Simulation summary

B2 nitinol (Pm-3m) by PET-OMat-S (machine-learned potential) → relative energy vs. the P4/nmm polymorph -29.89 meV atom⁻¹